| crystal | case | theory | remark | log10 of the rate of crossing the barrier in s⁻¹ (from the gas at 1 Torr, per free site, 25 °C) | log10 of the rate of crossing the barrier in s⁻¹ (from the gas at 1 Torr, per free site, 250 °C) | log10 of the rate of crossing the barrier in s⁻¹ (from the gas at 1 Torr, per free site, 600 °C) |
|---|---|---|---|---|---|---|
| Si(100)-(2×1), with one F on each dimer atom | etch step F2(g) → F (on a further Si and a further Si) + F (on the site's neighbour Si), with the surface's Si-Si parted (the first reaction of F2 near the Si-Si dimer bond of (*O)2(*SiF)SiF; O inserted in two of its back bonds), 1.18 nm² cell | transition-state theory on rev-vdW-DF2//r2SCAN+rVV10 | r2SCAN+rVV10 missed its lab check on barriers; another bond may react more easily | 4.3 | 3.9 | 3.9 |